{"compound": "NaTbSe2", "space_group": "R-3m", "method": "DFT-HSE06", "remark": "4f levels left out", "calculated electronic band gap [eV]": 2.6}
{"compound": "Hg4Se3S", "space_group": "P3221", "method": "G0W0 with spin-orbit coupling", "calculated electronic band gap [eV]": 1.7}
{"compound": "Y12Ni6Pb", "space_group": "Im-3", "method": "r²SCAN+rVV10", "calculated electronic band gap [eV]": 0.0}
{"compound": "nickeline (nickel monoarsenide)", "space_group": "P63/mmc", "method": "DFT-HSE06", "calculated electronic band gap [eV]": 0.0, "lab value": "band gap 0 eV (niccolite, metallic, no gap)"}
{"compound": "Sr3CdO", "space_group": "Pm-3m", "system": "without spin polarization", "method": "DFT-r2SCAN", "calculated electronic band gap [eV]": 0.0}
{"compound": "Ag2ZrTe3", "space_group": "C2/m", "method": "DFT-HSE06", "calculated electronic band gap [eV]": 1.0}
{"compound": "Bi23Ge2SbO40", "space_group": "P1", "method": "r²SCANh", "calculated electronic band gap [eV]": 3.5}
{"compound": "Na2Cd(SO4)2 (sodium cadmium sulfate)", "space_group": "C2/c", "method": "DFT-HSE06", "calculated electronic band gap [eV]": 6.1}
{"compound": "BaAg6F12", "space_group": "R-3m", "method": "DFT-r2SCAN", "calculated electronic band gap [eV]": 0.1}
{"compound": "Rb2HfW3O12", "space_group": "R-3m", "method": "DFT-HSE06", "calculated electronic band gap [eV]": 4.0}
{"compound": "NaGaP", "space_group": "C2/m", "method": "DFT-HSE06", "calculated electronic band gap [eV]": 1.1}
{"compound": "AgMgGaSe3", "space_group": "Cm", "method": "DFT-HSE06", "calculated electronic band gap [eV]": 1.2}
{"compound": "half-Heusler CuCdSb", "method": "DFT-HSE06", "calculated electronic band gap [eV]": 0.0}
{"compound": "CaAu6Al4", "space_group": "P-6m2", "method": "DFT-r2SCAN", "calculated electronic band gap [eV]": 0.0}
{"compound": "PrHfPt", "space_group": "P4/nmm", "method": "DFT-r2SCAN", "remark": "4f levels left out", "calculated electronic band gap [eV]": 0.0}
{"compound": "Ca7BeGe16O40", "space_group": "P1", "method": "DFT-HSE06", "calculated electronic band gap [eV]": 4.6}
{"compound": "Sr23CaHf4O32", "space_group": "Cmmm", "method": "DFT-r2SCAN", "calculated electronic band gap [eV]": 4.2}
{"compound": "NaLaTi2O6 (sodium lanthanum titanate)", "space_group": "Pmn21", "method": "DFT-HSE06", "calculated electronic band gap [eV]": 3.7}
{"compound": "Tl3UF7", "space_group": "Cm", "method": "r²SCAN+rVV10", "calculated electronic band gap [eV]": 1.1}
{"compound": "Al2TeSe2", "space_group": "Cc", "method": "G0W0 with spin-orbit coupling", "calculated electronic band gap [eV]": 2.4}
{"compound": "Dy4As3S", "space_group": "I4/mmm", "method": "DFT-r2SCAN", "remark": "4f levels left out", "calculated electronic band gap [eV]": 0.0}
{"compound": "NbTeSe", "space_group": "R3m", "method": "DFT-r2SCAN", "calculated electronic band gap [eV]": 0.0}
{"compound": "FeIrO4", "space_group": "Cmmm", "method": "r²SCANh", "calculated electronic band gap [eV]": 0.8}
{"compound": "ZnInAsTe", "space_group": "Pmn21", "system": "start: r²SCAN", "method": "GW (G0W0@r²SCAN)", "calculated electronic band gap [eV]": 1.3}